{"formula": "(101)-oriented α-cristobalite SiO2 with surface concentrations of 2.4 × 10¹⁴ OSi(CH3)3/cm² and 2.4 × 10¹⁴ OH/cm²", "case": "C atom (in C5H8O2; bonded to 2 C and O) of reacted acetylacetone (enol) (turned into C6H11O2 (with CH3 from the slab, on Si)), coverage 0.61 per nm²", "xc": "r2SCAN on r2SCAN+rVV10 geometries", "remark": "one of several forms of this termination; other products may be lower", "ground-state q_Bader(C) [e]": 0.41, "Bader charge of C with the core hole (hole charge included) [e]": -0.60, "adsorbate Bader electron gain in the core-hole state (overstates charge transfer)": 0.20}